DFT results

Calculations on gaseous InCp3⁺ (doublet, cation of: tris(cyclopentadienyl)indium) with ωB97X-D3(BJ) yield a shortest In-C distance (center to ligand) of 2.146 Å, a longest In-C distance (center to ligand) of 3.709 Å, a smallest Cp-In-Cp angle of 104 degrees and a largest Cp-In-Cp angle of 144 degrees.